First-principles data

At the r2SCAN meta-GGA level, NaHS in P2_1/m shows a theoretical VBM–CBM gap of 4.0 eV.